{"formula": "ordered Zr₀.₅Ti₀.₅As", "sg": "P6̄m2", "case": "P6̄m2 chemical order, 27% hetero-pairs", "xc": "LAK", "N(E) within ~0.4 eV of EF [states/eV per atom]": 0.395}
{"formula": "WO₂", "sg": "P2₁/c", "xc": "r2SCAN", "N(E) within ~0.4 eV of EF [states/eV per atom]": 0.144}
{"formula": "TiMo₂NbO₈", "sg": "Cmm2", "case": "cell parameters taken from TiV₂NbO₈", "xc": "WC", "N(E) within ~0.4 eV of EF [states/eV per atom]": 0.393}
{"formula": "CdCu5O6", "sg": "Cm", "xc": "SCAN", "N(E) within ~0.4 eV of EF [states/eV per atom]": 0.862}